Simulation summary

With PBE0-D3(BJ)//ωB97X-D3(BJ), we obtain for the gas-phase dissociative electron attachment e⁻ + BCl(OiPr) → BCl + OiPr⁻ (remark: not checked against measurements) a thermochemical onset at 0 K of 2.75 eV.

With r²SCAN, we obtain for a Ga atom (bonded to 4 O; 3.86 Å from the defect) at an O vacancy (charge +2; the missing O was bonded to 4 In; nearest metals In at 2.3 Å, In at 2.3 Å, In at 2.5 Å, In at 3.0 Å and In at 3.2 Å) in indium gallium oxide (amorphous, 3 In per 1 Ga) (remark: not checked against measurements; a learned potential made the glass; includes a lasting rearrangement of the glass; without the cell's charged background, about 0.2 eV higher per unit of positive charge; with the core hole its sign may differ) an initial-state Ga 1s core-level binding energy shift relative to the Ga average in the defect-free film of -0.20 eV and an initial-state ΔBE(Ga 1s) vs. the same atom without the defect of -0.11 eV.

Calculations on Se at the N position (SeN) in wurtzite AlN (No. 186) (-1 charge state, 1 × 10²⁰ defects per cm³, excluding scattering by free carriers, isotropic average) with HSE06 (partly with r²SCAN force constants) + T-matrix and Boltzmann transport (remark: the same calculation in r2SCAN missed its lab check on dopants that give free carriers; the defect's scattering is probably a little low) yield a lattice thermal conductivity at room temperature with a boundary scattering length of 20 nm of 24.2 W/m-K, a lattice thermal conductivity at room temperature with a boundary scattering length of 100 nm of 43.6 W/m-K and a lattice thermal conductivity at room temperature with a boundary scattering length of 1000 nm of 67.2 W/m-K.

Calculations on a Ga atom (bonded to 4 O; 3.80 Å from the defect) at interstitial H (charge -1; as H on metal; nearest metals Zn at 1.7 Å, Zn at 1.8 Å, In at 3.1 Å, In at 3.4 Å and Zn at 3.7 Å) in low-density amorphous InGaZnO4 (5.24 g/cm³) with HSE06 on r²SCAN geometries (remark: such values missed their lab check; a learned potential made the glass; the structure isn't a minimum in HSE06; usually not the lowest form at this charge; includes a lasting rearrangement of the glass) yield a C_Q (e²qQ/h) of ⁷¹Ga of -13.4 MHz.

Calculations on the gas-phase reaction NbBr3 → NbBr2 + Br with CCSD(T)//PBE0-D3(BJ) (remark: not checked against measurements) yield a bond dissociation enthalpy (BDE) at 298 K of 350.4 kJ/mol.

With RPBE//rev-vdW-DF2, we obtain for the reaction SiH2Cl* → SiHCl* + H* on Si-terminated MnP-type RhSi(011) (axes b < a < c) (remark: not checked against measurements) a reaction energy with each species adsorbed separately of -0.14 eV.

Calculations on the reaction Ru(cymene)(chd) → Ru(cymene)* + chd (Ru(cymene)(chd) = (1,3-cyclohexadiene)(p-cymene)ruthenium) on amorphous HfO2 with 6.7 OH per nm² (1.19 nm² cell, gas at 10 Pa) with transition-state theory on r²SCAN+rVV10 (remark: this method missed its lab check on sticking probabilities; a lower path may exist; crowded by its periodic images; one patch of a glass that a learned potential made; with estimated vibrations) yield a log10(ν / s⁻¹) of the reaction out of the adsorbed state at 250 °C of 11.9 and a log10 of the surface reaction rate constant relative to the adsorbed state, k in s⁻¹, T = 250 °C of -19.4.

Calculations on an O atom (bonded to 2 In, 1 Ga and 1 Zn at 1.91 to 2.17 Å) in amorphous In-Ga-Zn oxide (In:Ga:Zn = 2:1:1) (defect-free, quenched sample 2) with LAK on r²SCAN geometries (remark: such values missed their lab check; a learned potential made the glass) yield a nuclear quadrupole coupling constant C_Q of ¹⁷O of -3.01 MHz.

Calculations on Hf5Sn3 (P63/mcm) (r2SCAN structure) with LAK + Boltzmann transport with a constant mean free path (remark: the same calculation in r2SCAN missed its lab check) yield a normal Hall coefficient at 295 K (low field along a, negative for n-type conduction) of -2.29 ×10⁻¹⁰ m³/C, a low-field ordinary Hall coefficient RH at 295 K for B ∥ c of 4.35 ×10⁻¹⁰ m³/C and a direction-averaged ordinary low-field Hall coefficient RH at 295 K (negative for electrons) of -0.076 ×10⁻¹⁰ m³/C.

With HSE06 on r²SCAN geometries, we obtain for an O atom (bonded to 2 In and 2 Zn; 2.71 Å from the defect) at interstitial H (charge -1; as H on metal; nearest metals Zn at 1.7 Å, Zn at 1.8 Å, In at 2.6 Å, In at 2.9 Å and Ga at 3.0 Å) in a-In–Ga–Zn–O with cation ratio In:Ga:Zn = 5:1:6 (remark: such values missed their lab check; a learned potential made the glass; usually not the lowest form at this charge) a nuclear quadrupole coupling constant C_Q of ¹⁷O of 2.29 MHz.

With transition-state theory on optB88-vdW//r²SCAN+rVV10, we obtain for MoCl5 adsorbed on a full inhibitor layer of (dimethylamino)trimethylsilane (bound by SiMe3(NMe2) → SiC5H14N* + ½ H2; 2.0 per nm²) on bare Co(0001) (1.47 nm² cell) (remark: not checked against measurements; the inhibitors move aside, over an unknown barrier; with estimated vibrations) an Arrhenius activation energy of molecular desorption at 400 °C of 3.94 eV, a common logarithm of k_des in s⁻¹ for the molecularly adsorbed species leaving intact at 250 °C of -20.1, a common logarithm of k_des in s⁻¹ for the molecularly adsorbed species leaving intact at 400 °C of -11.6 and a common logarithm of k_des in s⁻¹ for the molecularly adsorbed species leaving intact at 550 °C of -6.2.

With HSE06 on r²SCAN geometries, we obtain for an O atom (bonded to 1 In, 1 Ga and 1 Zn; 3.67 Å from the defect) at interstitial H (charge -1; as H on metal; nearest metals In at 1.8 Å, Zn at 1.8 Å, Ga at 2.8 Å, In at 2.9 Å and Zn at 3.0 Å) in a-In–Ga–Zn–O with cation ratio In:Ga:Zn = 4:2:3 (remark: such values missed their lab check; a learned potential made the glass; usually not the lowest form at this charge) a nuclear quadrupole coupling constant C_Q of ¹⁷O of 4.40 MHz.